The reaction Ni* + 2 Cl* + H2(g) → NiHCl(g) + HCl(g) at the added Ni atom (originally bonded to 4 Cl) on NiCl₂(101̄4) carrying one additional NiCl₂ formula unit (1.44 nm² surface cell) was studied in r²SCAN+rVV10 (remark: this method missed its lab check on which materials etch), where its energy of the overall reaction per atom removed equals 3.04 eV. The reaction Mg* + 2 F* + CH3COOH(g) → Mg vacancy + MgF(CH3COO)(g) + HF(g) at a top Mg atom (originally bonded to 5 F) on MgF₂ (110) (1.58 nm² surface cell) was studied in r²SCAN+rVV10 (remark: this method missed its lab check on which materials etch), where its energy of the overall reaction per atom removed equals 5.72 eV.